At the WC level, Zr2N2O (I4/mmm) shows a calculated direct band gap of 1.810 eV.
According to r²SCAN, Pd$_{4}$S (P-42$_{1}$c) (+3.6% axial strain along [100] at fixed cross-section) has an electronic density of states near the Fermi level (within about 0.2 eV) of 0.533 states/eV per atom, a strain energy of 12.32 meV atom⁻¹ and an applied uniaxial stress (σ > 0 for tension) of 6.919 GPa.
At the r²SCAN level, NiAl (P213) shows a formation energy per atom of -0.64 eV per atom. Experimentally, NiAl (CsCl type, Pm-3m) has a formation enthalpy of -28.3 kcal/mol (298 K).
According to r²SCAN, Tl$_{2}$SnZn$_{2}$Te$_{4}$ (C2/m) (constrained to the Cs$_{2}$SnZn$_{2}$Te$_{4}$ lattice) (remark: without LO-TO splitting) has a highest Γ-point phonon frequency of 174 cm^-1.
At the TM level, β-TeO$_{3}$ (-3% biaxial strain parallel to (0001)) shows a strain energy of 11.83 meV atom⁻¹ and an average in-plane stress (σ$_{xx}$ + σ$_{yy}$)/2 (tensile > 0) of -5.506 GPa.
According to HSE06, Fr2NbSeICl4 (I4mm) (remark: doubtful: it includes the strain energy of another functional's geometry) has a ΔH$_{mix}$ relative to Fr$_{2}$NbSeCl$_{5}$ (I4mm) and Fr$_{2}$NbSeI$_{5}$ (I4mm) of -3.772 meV atom⁻¹.
At the r²SCAN level, RuGa2Al6 (P-62m) shows a unit-cell parameter a of 7.096 Å, a c-axis lattice parameter of 3.262 Å, a calculated density of 4.697 g/cc and a mean nearest-neighbour distance of 2.576 Å.
At the r²SCAN level, H2CdO2 (Cm) (+3% biaxial strain in the (001) plane) shows a strain energy of 3.161 meV atom⁻¹ and an average in-plane stress (σ$_{xx}$ + σ$_{yy}$)/2 (tensile > 0) of 1.595 GPa.
At the HSE06 level, Mg$_{3}$Au$_{4}$Sn (Im-3m) (remark: doubtful: it includes the strain energy of another functional's geometry) shows a formation energy per atom of -0.43 eV per atom.
At the LDA level, NiCuIn$_{4}$ (P4/mmm) (remark: doubtful: it includes the strain energy of another functional's geometry) shows a formation energy per atom of -0.11 eV per atom.
According to HSE06@PBE, HgCd$_{3}$S$_{4}$ (P-4m2) (constrained to the HgZn$_{3}$S$_{4}$ lattice) has a calculated energy gap of 1.93 eV.
At the PBEsol level, La3RuZn2 (P4/mmm) (-1.6% biaxial strain in the (001) plane) shows an electronic density of states near the Fermi level (within about 0.2 eV) of 1.013 states/eV per atom, a strain energy of 1.744 meV atom⁻¹ and an average in-plane stress (σ$_{xx}$ + σ$_{yy}$)/2 (tensile > 0) of -0.829 GPa.